At the PBEsol level, Cs2SeSO5 (P1) (remark: doubtful: the cell and its end members may not have kept one structure) shows a formation energy referenced to the P1 phases of Cs2Se2O5 and Cs2S2O5 of -0.667 meV atom⁻¹.